Simulation summary

| Compound | Space group | Functional | Result |
|---|---|---|---|
| Ti5ZrGe3 | Amm2, no. 38 | r2SCAN | average distance d_avg from Ti to the 11 nearest atoms 2.908 angstrom |
| Zr5TiPt4Ni2 | Pm | PBEsol | average distance d_avg from Ti to the 11 nearest atoms 2.887 angstrom; average distance d_avg from Zr to the 11 nearest atoms 2.988 angstrom |